Simulation summary

When MgNi₂Sn₂ (Pmmn) is calculated with r2SCAN, the B0 is 102 GPa. We ran r2SCAN on C₂La₂Se (C2/c) and found that its CIELAB lightness L* is 66, its redness (a*) is 19, its colour coordinate b* is 34 and its metric chroma C*ab is 39.